{"formula": "Zn5S3SeTe", "sg": "R3m", "case": "(10-10) plane strained biaxially by -1.5%", "xc": "PET-OMat-S (machine-learned potential)", "lowest zone-center optical phonon frequency (negative if imaginary) [1/cm]": 32.64}
{"formula": "ZrHfAl4N4", "sg": "P2/m", "xc": "rVV10", "density of states N(E) averaged over approximately E_F ± 0.4 eV [states/eV per atom]": 0.289, "Voigt–Reuss–Hill shear modulus [GPa]": 105.0, "E_VRH [GPa]": 258.9, "formation energy referenced to the R-3m phases of Al2ZrN2 and Al2HfN2 [meV per atom]": 0.469, "ν (Hill average)": 0.234, "aggregate compressional wave velocity V_P [km/s]": 7.054}
{"formula": "SnIn2ZnN4", "sg": "I-4", "case": "[100]–[001] shear strain: +2.25%", "xc": "r2SCAN+rVV10", "energy difference ΔE with respect to the unstrained lattice [meV per atom]": 2.089, "σ_shear [GPa]": 2.066}
{"formula": "BiTlNa2I4Br2", "sg": "P1", "xc": "r2SCAN", "crystal density [g cm⁻³]": 4.725, "mean NN distance [Å]": 3.026, "a-axis lattice constant [Å]": 7.811, "unit-cell parameter b [Å]": 7.898, "cell length c [Å]": 8.560, "mean nearest-neighbour (NN) distance of iodine for a coordination number of 4 [Å]": 3.251}
{"formula": "WNi4", "sg": "I4/m", "xc": "HISS", "density of states N(E) averaged over approximately E_F ± 0.2 eV [states/eV per atom]": 0.442}
{"formula": "MoWTaSi6", "sg": "Fmm2", "xc": "vdW-DF-cx", "remark": "doubtful: it includes the strain energy of another functional's geometry", "E_form [eV/atom]": -0.44}
{"formula": "NbRbSe3", "sg": "Cmc2_1", "case": "(001) plane strained biaxially by -1%", "xc": "SevenNet-l3i5 (machine-learned potential)", "average volume per atom [Å3/atom]": 29.8}
{"formula": "LiCu3TiTe4", "sg": "P-43m", "case": "+4.5% biaxial strain in the (111) plane", "xc": "r2SCAN", "calculated lowest direct band-gap energy E_dir [eV]": 1.496}
{"formula": "AlCaF6", "sg": "Fm-3m", "case": "+0.75% strain applied along the [111] axis", "xc": "vdW-DF-cx", "remark": "without LO-TO splitting", "highest Γ-point phonon frequency [1/cm]": 586}
{"formula": "TiS (titanium monosulfide)", "sg": "P-6m2", "case": "[1-100]–[0001] shear strain: +0.75%", "xc": "MACE-MPA-0 (machine-learned potential)", "energy difference ΔE with respect to the unstrained lattice [meV per atom]": 0.283, "σ_shear [GPa]": 0.808}
{"formula": "PbP", "sg": "P-3m1", "xc": "optB86b-vdW", "remark": "doubtful", "density of states N(E) averaged over approximately E_F ± 0.2 eV [states/eV per atom]": 0.543}
{"formula": "ThCaF6", "sg": "Fm-3m", "xc": "r2SCAN", "calculated electronic band gap [eV]": 7.75}
{"formula": "PbSi3CGe3", "sg": "Amm2", "xc": "TPSS", "density of states N(E) averaged over approximately E_F ± 0.2 eV [states/eV per atom]": 0.262}
{"formula": "InSr3O", "sg": "Pm-3m", "xc": "BEEF-vdW", "density of states N(E) averaged over approximately E_F ± 0.2 eV [states/eV per atom]": 0.908, "Voigt–Reuss–Hill shear modulus [GPa]": 15.13, "E_VRH [GPa]": 39.85, "c11 [GPa]": 42.09, "c12 [GPa]": 33.42, "c44 [GPa]": 32.49}
{"formula": "SrKSCl", "sg": "R3m", "xc": "PBEsol", "bulk modulus K [GPa]": 27}
{"formula": "Sr2PdAgP2", "sg": "P-6m2", "xc": "r2SCAN-L", "E_form [eV/atom]": -0.93}